compound & symmetry & system & measured & method & remark & result \\
\hline
WSn3Se8 & P2/m & - & - & LDA & doubtful: it includes the strain energy of another functional's geometry & formation energy -0.3 eV per atom \\
monoclinic V2Bi5O12 & C2/m & FM & - & PBEsol & - & magnetic moment 0.1 μB per atom \\
Al4Te3Se3 & Cm & - & - & r2SCAN & - & hole mass (harmonic mean over directions) 0.605 m_e \\
RhAgCuAl5 & P3m1 & - & - & MS-PBEl & - & density of states within about 0.2 eV of the Fermi level 0.339 states/eV per atom \\
GdPtSi & I41md & - & - & PBEsol & - & magnetic moment 2.4 μB per atom \\
tetragonal MgMnCoPt & P-42m & - & - & PBEsol & - & density of states within about 0.4 eV of the Fermi level 0.813 states/eV per atom; spin polarisation near the Fermi level 19.55 %; energy relative to the F-43m order 15.55 meV/atom \\
monoclinic Ir2Ni2Ge3Si & Pm & - & - & r2SCAN & - & density 10.81 g/cm³; mean distance to the nearest neighbour 2.396 Å; lattice constant a 5.245 Å; lattice constant b 3.562 Å; lattice constant c 6.145 Å; β of the conventional cell 90.20 ° \\
ReTe2 & P-6m2 & - & - & r2SCAN+rVV10 & - & density of states within about 0.4 eV of the Fermi level 0.654 states/eV per atom; elastic constant C11 94.83 GPa; elastic constant C12 97.46 GPa; elastic constant C13 16.94 GPa; elastic constant C33 30.03 GPa; elastic constant C44 13.95 GPa \\
tetragonal MoMn3Pd12 & P4/mmm & - & - & PBEsol & - & magnetic moment 0.8 μB per atom \\
W2MoSe6 & P-6m2 & +1.5% biaxial strain in the (0001) plane & - & r2SCAN+D3(BJ) & - & computed band gap 0.8 eV \\
tetragonal LiSr2AgO4 & P4/mmm & - & - & LDA & - & bulk modulus 107 GPa \\
tetragonal Sc3Ta2N5O2 & I4/mmm & - & - & PBEsol & - & density of states within about 0.4 eV of the Fermi level 0.086 states/eV per atom \\
tetragonal Co7CuN2 & P4/mmm & - & - & PBEsol & - & density of states within about 0.2 eV of the Fermi level 0.974 states/eV per atom; spin polarisation near the Fermi level -59.50 %; largest spin moment on one atom 1.957 μB \\
cubic ordered Cd0.5Zn0.5Pd & Fm-3m & - & - & LDA & - & density of states within about 0.2 eV of the Fermi level 0.387 states/eV per atom; mean Fermi velocity 8.182 10⁵ m/s; elastic constant C11 162.2 GPa; elastic constant C12 174.4 GPa; elastic constant C44 74.05 GPa \\
Hf6CoGa2 & P-62m & - & - & r2SCAN & - & volume 19 Å³ per atom \\
tetragonal Nb2IrGe2 & P4/mbm & - & - & BEEF-vdW & - & volume 16 Å³ per atom \\
hexagonal HfZr3Pb2As2 & P-6m2 & - & - & PBEsol & - & density of states within about 0.4 eV of the Fermi level 0.632 states/eV per atom; energy relative to the P3m1 order -0.008 meV/atom \\
TiNb2In & P42/mmc & - & - & PBEsol+SOC & - & density of states within about 0.2 eV of the Fermi level 1.447 states/eV per atom \\
hexagonal HfZrCu2Ga2 & P-6m2 & P-6m2 ordering, 25% unlike pairs & - & r2SCAN & - & volume 16 Å³ per atom \\
tetragonal Tl4CdHgSi2Te8 & P-42m & - & - & r2SCAN & - & volume 33 Å³ per atom \\
Sc2Rh4ZnPb & R-3m & - & - & LDA & doubtful: it includes the strain energy of another functional's geometry & formation energy -0.7 eV per atom \\
tetragonal Ir5Pt3 & I-4m2 & - & - & r2SCAN & - & density 21.89 g/cm³; mean distance to the nearest neighbour 2.724 Å; lattice constant a 3.881 Å; lattice constant c 15.58 Å; mean distance from the Ir site to its 12 nearest neighbours 2.745 Å \\
VNiGe & Pnma & - & - & HSE06 & - & density of states within about 0.4 eV of the Fermi level 0.480 states/eV per atom \\
tetragonal Ag12NiIn3 & P4/mmm & under uniaxial strain of -2.4% in the [001] direction & - & r2SCAN & - & density of states within about 0.4 eV of the Fermi level 0.351 states/eV per atom; energy relative to the unstrained cell 0.926 meV/atom; uniaxial stress, positive in tension -0.517 GPa \\
rhombohedral CdGe2 & R-3m & - & - & r2SCAN & - & density of states within about 0.2 eV of the Fermi level 0.286 states/eV per atom; mean Fermi velocity 10.65 10⁵ m/s; shear modulus (Hill average) 17.81 GPa; Young's modulus (Hill average) 48.25 GPa; elastic constant C11 98.44 GPa; elastic constant C12 31.33 GPa \\
trigonal MgTiCl6 & P3 & - & - & PET-OMAD-S (machine-learned potential) & - & transverse speed of sound in a polycrystal 1.676 km/s; elastic Debye temperature 194.4 K \\
Fe7Co2 & P-3m1 & +1% biaxial strain in the (0001) plane & - & r2SCAN & - & density of states within about 0.2 eV of the Fermi level 0.347 states/eV per atom; spin polarisation near the Fermi level -29.06 %; largest spin moment on one atom 2.837 μB \\
SC16 GaAs & - & - & GaAs (F-43m): formation enthalpy = -17 kcal/mol (298 K) & LDA & doubtful: it includes the strain energy of another functional's geometry & formation energy -0.2 eV per atom \\
trigonal Mo2Re2S3Te5 & P3m1 & - & - & rVV10 & - & computed band gap 0.0 eV \\
Hf4Zr2InBi2 & Amm2 & - & - & HISS & - & volume 23 Å³ per atom \\
CdGaSbS & R3m & +3% biaxial strain in the (11-20) plane & - & r2SCAN & - & energy relative to the unstrained cell 15.99 meV/atom; mean in-plane stress, positive in tension 3.168 GPa \\
cubic CoCuBi & F-43m & - & - & r2SCAN & - & density 9.259 g/cm³; mean distance to the nearest neighbour 2.683 Å; lattice constant a 6.195 Å; mean distance from the Bi site to its 8 nearest neighbours 2.683 Å \\